Simulation summary

r2SCAN ΔSCF run on amorphous In-Ga-Zn-O (In:Ga:Zn = 1:4:1), O atom (neighbours Zn at 1.89 Å (which has 4 O), In at 2.01 Å (5 O), In at 2.12 Å (6 O)), quenched structure 5, no defects (remark: not checked against measurements; a learned potential made the glass) finished: O 1s XPS binding energy shift vs. the mean over O atoms in the defect-free film = -0.51 eV